Simulation summary

Crystal & Space group & System & Method & Result \\
\hline
ordered VReS0.5Te3.5 & P3m1 & - & HSE06 & density of states within about 0.4 eV of the Fermi energy 0.299 states/eV per atom; degree of spin polarisation around E_F 79.37 %; largest single-site spin moment (m_max) 1.662 Bohr magnetons \\
C18H12BrN3O3 & P-1 & - & HSE06+D3 & average volume per atom 10.4 Å^3/atom \\
SnSc6Te10 & R-3m & -1.5% biaxial strain in the (0001) plane & HSE06+D3 & calculated energy band gap 0.55 eV \\
V4Pt5Pd & P4/mmm & - & HSE06 & calculated energy band gap 0.00 eV \\